## a-InGaZnO4 at a low density of 5.53 g/cm³, Ga atom (bonded to 4 O; 2.89 Å from the defect) at an O vacancy (charge +2; the missing O was bonded to 2 Ga and 2 Zn; nearest metals Zn at 2.1 Å, Ga at 2.3 Å, Ga at 2.4 Å, Zn at 2.4 Å and Ga at 2.9 Å)
HSE06 on r²SCAN geometries results
remark: such values missed their lab check; a learned potential made the glass
⁷¹Ga C_Q: -21.3 MHz

## non-crystalline In–Ga–Zn oxide with [In]:[Ga]:[Zn] = 1:2:1, Ga atom (bonded to 4 O; 3.56 Å from the defect) at interstitial H (charge -1; as H on metal; nearest metals Zn at 1.6 Å, In at 2.2 Å, Ga at 2.2 Å, Ga at 3.3 Å and Zn at 3.6 Å)
LAK on r²SCAN geometries results
remark: such values missed their lab check; a learned potential made the glass; usually not the lowest form at this charge; includes a lasting rearrangement of the glass
⁷¹Ga C_Q: -17.7 MHz

## non-crystalline In–Ga–Zn oxide with [In]:[Ga]:[Zn] = 1:3:6, Ga atom (bonded to 5 O at 1.82 to 2.05 Å), non-defective cell, melt-quench realization 4
LAK on r²SCAN geometries results
remark: such values missed their lab check; a learned potential made the glass
⁷¹Ga C_Q: -16.7 MHz

## amorphous Ga2O3, Ga atom (with a share of the trapped electrons; neighbours O at 1.95, 1.97, 1.98 and 2.21 Å; nearest metal Ga at 2.51 Å; 3.36 Å from the defect) at interstitial H (charge -1; as a hydroxyl; nearest metals Ga at 2.4 Å, Ga at 2.6 Å, Ga at 2.7 Å, Ga at 2.8 Å and Ga at 2.9 Å)
r²SCAN results
remark: such values missed their lab check; a learned potential made the glass; metals trap two of the electrons, and in HSE06 such forms are almost never as stable as charge +1; includes a lasting rearrangement of the glass
⁷¹Ga C_Q: -17.7 MHz
EFG asymmetry parameter η: 0.37